Calculated properties

When oxygen vacancy in amorphous In–Ga–Zn–O (In:Ga:Zn = 1:4:1) is calculated with HSE06 (relaxed in HSE06) (remark: a learned potential made the glass; not checked against measurements), the inter-site standard deviation of the lowest single-step vacancy migration energy, charge +2 is 0.26 eV.
We ran ωB97X-D3(BJ) on the transition state of the gas-phase protolysis SiCl(CH3)2(OH) + H2O → SiCl(CH3)(OH)2 + CH4 (singlet path) and found that its r(H–C) for the bond being formed is 1.32 Å and its forming-bond H-C Mayer BO is 0.46.
When a Ga atom (neighbours O at 1.81, 1.88 and 1.90 Å; nearest metal Zn at 2.55 Å; 2.13 Å from the defect) with the most spin in its sphere at an O vacancy holding one H (charge 0; as H on metal; the missing O was bonded to 2 Ga and 1 Zn; nearest metals Zn at 1.6 Å, Ga at 1.9 Å, Ga at 2.1 Å, Zn at 3.1 Å and Zn at 3.5 Å) in amorphous Ga-Zn oxide (Ga:Zn = 1:2) is calculated with r²SCAN (remark: not checked against measurements; a learned potential made the glass; this method's Ga and In couplings were 30 to 70% too small in two measured radicals; the isotropic part lacks core polarization; this form is never the stable one in HSE06), the ⁶⁹Ga Fermi-contact hyperfine constant is 2031 MHz, the principal ⁶⁹Ga hyperfine coupling constant of smallest magnitude is 1947 MHz, the intermediate-magnitude principal component of the gallium-69 hyperfine interaction is 1956 MHz and the largest-magnitude ⁶⁹Ga A-tensor principal component is 2190 MHz.
When the band of the Si-Cl stretch of Cl bonded to Si (one mode per cell) at the reacting site after the step SiH3Cl(g) → SiH2Cl* + H* (at neighbouring atoms of two dimers in one row (bare Si and bare Ge)) on adsorbate-free Si(001)-(2x1) (supercell cross-section 2.4 nm²) is calculated with r2SCAN+rVV10 (remark: not checked against measurements; the product may have lower forms), the infrared intensity per cell for polarization perpendicular to the surface is 14 km/mol.
We ran r2SCAN with half a core hole on an O atom (neighbours Ga at 1.83 Å (which has 4 O), Zn at 2.03 Å (4 O), In at 2.10 Å (6 O)) in a-InGaZnO (In:Ga:Zn = 1:3:6) (pristine, quenched model 7, 1 eV broadening, energies calibrated against the measured ZnO peak) (remark: not checked against measurements; a learned potential made the glass) and found that its oxygen K-edge photoabsorption cross section at peak 1 of 3 is 1.12 Mb, its O K-edge absorption cross section at the 2nd of 3 peaks is 1.33 Mb and its O K-edge XAS peak height (absolute cross section, 3rd of 3 peaks) is 0.42 Mb.
When the second transition state in the aqueous cleavage of the Ge-Ge bond of Ge(GeH3)(OH)F-GeH3 (a cluster model of germanium) by F⁻ (3 further explicit waters, etchant at 1 mol/L, associative path; at this point: Ge-O forms and Ge-Ge breaks) is calculated with B3LYP-D4/C-PCM, the d(Ge–Ge) for the bond to the leaving group is 4.381 Å, the magnitude of the imaginary wavenumber is 93 cm^-1, the bond-forming Ge–O distance is 3.014 Å and the angle between the incoming and leaving groups at the reaction center is 56 deg.
When the reaction Ni(CH2CHCH2)(Cp)* → Ni(CH2CHCH2)* + (Cp)* on Ni-terminated δ-Ni2Si(100) (axes b < a < c) precovered with 22.9 Ni per nm² (cell cross-section 1.05 nm^2) is calculated with rev-vdW-DF2 (remark: the program warned about an electronic state), the TS Ni···C distance (bond cleavage) is 2.69 Å, the imaginary frequency of the transition state (magnitude, rigid slab) is 74 cm^-1, the total net Bader charge of the adsorbed species in the TS geometry is -0.74 e and the zero-point energy correction to the forward activation energy is -0.01 eV.
When Ru(hfac)2(CO)2 adsorbed on Ru(0001) precovered with 5.0 H per nm² (1.59 nm² cell, hfac: hexafluoroacetylacetonate) is calculated with rev-vdW-DF2 (remark: the search may have missed a lower arrangement of the layer), the maximum C-F bond length within the adsorbate is 1.39 Å.
We ran GGA-PBEsol on the open ledge along [112̄] on the (111) surface terminated by the Ti layer of NTi in Fm3̄m ((153) vicinal, unreconstructed one-layer step, 4.5 Å wide terraces, PBEsol lowest-energy edge termination at midpoint chemical potentials, least-coordinated Ti having 3 neighbours, Δn(N) = +1 per period vs. bulk and terraces, Ti site with 5 neighbours within 2.53 Å) and found that its displacement Δz from the ideal bulk site along the outward normal of the vicinal surface is -0.07 Å, its average change from bulk in the lengths of bonds to neighboring atoms is -1.0 % and its centre of gravity of the occupied d states referenced to the Fermi energy is -3.29 eV.
We ran HSE on substitutional palladium on the aluminum site in 2H-AlN (charge +2, spin 1/2, about Cs symmetry, nucleus: N with 3 Al at 1.90 to 1.95 Å and 1 Pd at 1.98 Å, 1.98 Å from the atom with the most spin, mean of 2 alike) and found that its p-projected spin magnetization within the atom's PAW sphere is 0.172 electrons.
When the reaction MoH2(EtCp)2* → MoH2(EtCp)* + (EtCp)* on Mo(110) precovered with 9.1 H per nm² (cell cross-section 1.75 nm^2) is calculated with harmonic transition-state theory on r2SCAN+rVV10//rev-vdW-DF2 (remark: the same calculation in rev-vdW-DF2 missed its lab check on clean surfaces' barriers; only an estimate, as no saddle converged; may be too fast, as any rise to the separated fragments isn't counted), the log10 of the reactive sticking coefficient at 300 °C, neglecting site blocking by the layer is 0.0.
We ran HSE06//r2SCAN+rVV10 on the reaction O(surface) + 1/2 S2(g) → S(surface) + 1/2 O2(g) on initially bare α-MoO3(010), after replacing 5.4 O per nm² by S (1.29 nm² cell) (remark: not checked against measurements; the slab may be too thin) and found that its avg. reaction energy, zero to current coverage is 1.62 eV.
We ran rev-vdW-DF2 on the band of the O-H stretch of OH bonded to Si (2 modes per cell) at the reacting site after the step Hf-O-H* + HfCl4 → Hf-O-HfCl3* + HCl (earlier: HfCl4 binds at O-H and loses Cl as HCl, then H2O replaces the grafted group's Cl with OH, releasing HCl (three times)) on low-cristobalite SiO₂(101) (single-silanol coverage: 4.9 nm⁻²) (supercell cross-section 1.6 nm²) (remark: such values missed their lab check in r2SCAN+rVV10; the product may have lower forms) and found that its harmonic band position averaged over modes with intensities as weights is 3653 cm^-1.
When (Hf, C)-codoped rock-salt Al₀.₇₅Sc₀.₂₅N with 2.08% of the cations replaced by Hf and 2.08% of the anions by C (no applied stress, one SQS realization with cell contents Al₃₅Sc₁₂HfCN₄₇) is calculated with HSE06 on r2SCAN+rVV10 geometries (remark: this method missed its lab check), the theoretical band gap Eg (counting any defect levels) is 2.53 eV.
When a Si dangling bond (backed by two Si and one Ge, a centre of the Pb family) with added O near the interface of SiO₂ on Si₀.₇₅Ge₀.₂₅(001) coherently strained to Si (distance from interface 1 into the Si₀.₇₅Ge₀.₂₅: 0.9 Å) is calculated with HSE (remark: one site in one model; the passivant also bonds to other atoms; its rebonding leaves an atom further out short of a bond), the spin-only total magnetic moment of the supercell, charge state 0 is 1 μB, the closest-neighbor bond length of the O atom, to Si, charge state 0 is 1.640 Å, the q_IAO(O), charge state 0 is -0.89 e and the largest atomic Hirshfeld spin population, on Si, charge state 0 is 0.56 μB.
When the ZrCl₂(OAc) + Cl channel of gas-phase ZrCl₃(OAc) dissociation is calculated with CCSD(T)//ωB97X-D3(BJ) (remark: not checked against measurements), the ΔE_diss(0 K) is 4.74 eV.
When Pd on In's site in zinc-blende InP in F-43m (in its lowest form at each charge) is calculated with HSE (remark: the same atoms are lower as another defect; the spin is unsure), the (0/+1) thermodynamic transition level above the valence band edge is 0.08 eV, the ∂(ε(+1/0) − E_VBM)/∂P is 0 meV/GPa and the pressure coefficient of the (+1/0) transition level relative to the conduction band, as depth below the CBM is 88 meV/GPa.
We ran DD-RSH-CAM on substitutional cobalt on the zirconium site in ordered Hf₀.₅Zr₀.₅O₂ in P1̄ (atomically ordered alloy) (remark: this method missed its lab check) and found that its highest thermodynamically stable charge state is 1 e and its lowest thermodynamically stable charge state is -2 e.
We ran r2SCAN+rVV10 on adsorption structure of C₂H₄ on bare, non-hydroxylated m-HfO₂(001) (adsorbed without dissociation, 0.95/nm²) (remark: the surface is metastable, as it has a lower form; a bond of the surface opens) and found that its surface deformation energy is 1.32 eV, its energy cost of distorting the adsorbate from its free geometry to its adsorbed geometry is 3.58 eV, its interaction energy of the strained adsorbate and surface in the distortion/interaction analysis is -6.14 eV, its ΔEc,nl on adsorption (nonlocal dispersion term) is -0.26 eV, its zero-point vibrational energy difference upon adsorption is 0.10 eV and its maximum adsorbate vibrational wavenumber (harmonic approximation) is 3081 cm^-1.
We ran r²SCAN on an O atom (bonded to 1 In and 3 Zn; 1.83 Å from the defect) at interstitial H (charge +1; as a hydroxyl; nearest metals Zn at 2.5 Å, Zn at 2.6 Å, Zn at 2.6 Å, In at 2.6 Å and In at 2.8 Å) in amorphous In-Zn oxide (In:Zn = 1:1) (remark: not checked against measurements; a learned potential made the glass; without the cell's charged background, about 0.2 eV higher per unit of positive charge; with the core hole its sign may differ) and found that its initial-state O 1s core-level shift (CLS) from the mean O binding energy in the defect-free film is -0.19 eV and its O 1s binding energy shift without final-state effects, relative to the same atom in the absence of the defect is 0.11 eV.
When the complex formed by substitutional scandium on the gallium site and the nitrogen self-interstitial in wurtzite GaN (charge +2, spin 1/2, about Cs symmetry, nucleus: Ga with 4 N at 1.92 to 1.97 Å, 4.68 Å from the atom with the most spin, mean of 2 alike) is calculated with HSE (remark: the sign means little, as η is near 1), the nuclear quadrupole coupling constant (NQCC) of gallium-69 is -10.1 MHz and the η is 0.96.
When antipolar orthorhombic Hf₀.₅Zr₀.₅O₂ (Pbca) with 12.5% of the cations replaced by Ta and 6.25% of the anions by N (no applied stress, one SQS realization with cell contents Hf₁₄Zr₁₄Ta₄O₆₀N₄) is calculated with r2SCAN+rVV10 (remark: not checked against measurements), the ΔE vs. Pca2_1 is -9.4 meV per formula unit.
We ran B3LYP-D4/C-PCM with no outer waters on [Ce(C₅H₈NO₂)(H₂O)₇]²⁺(aq) (tricapped trigonal prismatic, doublet, ligand bound by 1 amine N and 1 carboxyl O; ligand, in any protonation state: L-prolinate) and found that its largest harmonic wavenumber is 3844 cm^-1.
When the first transition state in the aqueous oxidation of the Si-Sb bond of SiH2(OH)-SbH2 (a cluster model of antimony-doped silicon) by peracetic acid (3 further explicit waters, etchant at 1 mol/L, multistep oxidation; at this point: Si-O forms and H transfer) is calculated with ωB97M-V/SMD//B3LYP-D4, the bond order (Wiberg) of the Si–Sb linkage to the departing fragment is 0.94, the IAO charge on the central Si atom is 0.88 e, the IAO charge q(Sb) of the leaving atom is 0.14 e and the forming-bond Si–O Wiberg index is 0.24.